Calculated properties

Calculations on orthorhombic CrAlNa2F8 [Cmmm] with r2SCAN+U yield an electron mass parallel to the c-axis of 2.1 m0.
Calculations on tetragonal ordered Mg2.5Zn0.5Sn2 [P4/mmm] with r2SCAN meta-GGA yield an interband imaginary permittivity ε″ at 0.5 eV of 94, an interband imaginary permittivity ε″ at 0.75 eV of 26, an interband imaginary permittivity ε″ at 1 eV of 9.4, an interband imaginary permittivity ε″ at 1.25 eV of 7.4, an interband imaginary permittivity ε″ at 1.5 eV of 7.6 and an interband imaginary permittivity ε″ at 2 eV of 9.1.
Calculations on monoclinic AcTl2NaBr6 [P21/c] with r2SCAN+rVV10 yield a minimum Na–Br interatomic distance of 2.91 Å, a minimum Ac–Br interatomic distance of 3.02 Å and a minimum Tl–Br interatomic distance of 3.24 Å.
Calculations on NiIr3 [I4/mmm] with r2SCAN meta-GGA yield a density of states at the Fermi level of 0.88 per eV per atom.
With r2SCAN meta-GGA, we obtain for hexagonal Sr5As3O12Cl [P63/m] an arsenic electric field gradient (Vzz) of 1.45 ×10²¹ V/m², a η of the EFG at As of 0.64, a magnitude of e²qQ/h at the As site of 10.9 MHz, a position of the highest-frequency peak in the arsenic NQR spectrum of 5.82 MHz, a chlorine electric field gradient (Vzz) of 2.59 ×10²¹ V/m² and a η of the EFG at Cl of 0.00.
With r2SCAN+rVV10, we obtain for Rb2AgPbCl6 [P21/c] an E_f of -1.56 eV per atom.
Calculations on rhombohedral Sr3PbC4O12 [R32] with r2SCAN shifted to the HSE06 gap + SOC yield a direct absorption edge (α = 1 μm⁻¹) of 4.79 eV, a calculated blueshift of the absorption onset from the bandgap of 0.04 eV, a direct absorption edge (α = 10 μm⁻¹) of 4.89 eV, a direct absorption coefficient at 589 nm of 0.00 per μm and a theoretical maximum power conversion efficiency of a 0.5 μm thick solar cell from direct absorption of 0.0 %.
With r2SCAN+rVV10, we obtain for tetragonal SnPb3Se4 [P4/mmm] a N(EF) with SOC of 0.006 per eV per atom.
With r2SCAN meta-GGA, we obtain for hexagonal Zn6Sr2Ba [P6/mmm] a resistivity × MFP, worst axis of 13.7 ×10⁻¹⁶ Ω m².
With r2SCAN meta-GGA, we obtain for tetragonal ordered CaRhGe0.5Si0.5 [P4mm] a mean atomic volume of 19.9 A^3/atom.
Calculations on MoPdAu [I4mm] with r2SCAN meta-GGA yield an average partial charge on molybdenum by Bader partitioning of 0.76 e, an average partial charge on palladium by Bader partitioning of -0.34 e and an average partial charge on gold by Bader partitioning of -0.42 e.
With r2SCAN+rVV10, we obtain for ZnSc2Te4 [Fd-3m] a plasma energy of 0.38 eV, an rms electron group velocity at EF of 2.20 ×10⁵ m/s and an electrical resistivity times electron MFP of 844 ×10⁻¹⁶ Ω m².
With r2SCAN meta-GGA, we obtain for tetragonal AcNaOCl2 [P4/nmm] an electron eff. mass (ab plane) of 0.48 m0.
With r2SCAN+rVV10, we obtain for triclinic C10H24Ga2I6P2 [P-1] a mh* (15° from c) of 1.8 m0, a hole mass mh at 27 degrees from [110] of 7.1 m0 and a hole mass mh at 21 degrees from [1−10] of 22 m0.
Calculations on monoclinic Au11PdCa [C2/m] with r2SCAN meta-GGA yield a PDOS(EF) of calcium 3d orbitals per eV per atom of Ca of 0.19, a PDOS(EF) of palladium 4d orbitals per eV per atom of Pd of 0.30 and a PDOS(EF) of gold 5d orbitals per eV per atom of Au of 0.083.
With r2SCAN meta-GGA, we obtain for cubic AuCu4Sb [F-43m] an E_f of 0.08 eV per atom.
With r2SCAN meta-GGA, we obtain for monoclinic BiAgRbF5 [C2/c] an E_f of -2.28 eV per atom.
Calculations on monoclinic Sb2S3O12 [P21/c] with r2SCAN meta-GGA yield a valence-band separation Ev1 − Ev2 of 0.00 eV.
Calculations on Y4GaSe3 [Pm-3m] with r2SCAN meta-GGA yield a mean atomic volume of 24.4 A^3/atom.
Calculations on monoclinic ZrCu2Tl2S4 [C2/m] with HSE06 hybrid DFT yield a calculated smallest direct band-gap energy Eg,dir of 1.06 eV, a calculated band gap with SOC of 1.05 eV and a calculated lowest direct energy gap with spin–orbit effects of 1.05 eV.
Calculations on tetragonal In2Mg2Ca2N [I41/amd] with r2SCAN meta-GGA yield a bulk modulus of 56 GPa.
Calculations on orthorhombic InRu3Sc2 [Cmmm] with r2SCAN meta-GGA yield a minimum Sc–Ru interatomic distance of 2.75 Å and a minimum Ru–In interatomic distance of 2.76 Å.
Calculations on monoclinic Ru2CuBa3O9 [C2/m] with HSE06 hybrid DFT yield a calculated smallest direct band-gap energy Eg,dir of 2.37 eV.
With HSE06 hybrid DFT, we obtain for rhombohedral InEr3K4O8 [R-3m] (remark: 4f levels left out) a calculated band-gap energy of 4.53 eV.